First-principles data

Formula; Case; Functional; Remark; Upward displacement of the Br atom at 14.34 fs [Å]; Upward displacement of the Br atom at 26.45 fs [Å]; Upward displacement of the Br atom at 42.26 fs [Å]; Upward displacement of the Br atom at 59.65 fs [Å]; Upward displacement of the Br atom at 77.65 fs [Å]; Upward displacement of the Br atom at 95.65 fs [Å]
initially bare amorphous HfO2 surface with O replaced by 2 Br (0.8 per nm²); recoil ejection of Br from the surface, Br atom 0.40 Å below the topmost atom, with 2 Br-Hf bonds to the surface, 6.696 eV recoil along the outward surface normal, 1.19 nm² cell, 0 K, single trajectory; r²SCAN molecular dynamics; "the fragment may still share charge with the slab where its flight was stopped; a learned potential made the glass"; 0.57; 1.01; 1.55; 2.08; 2.57; 3.02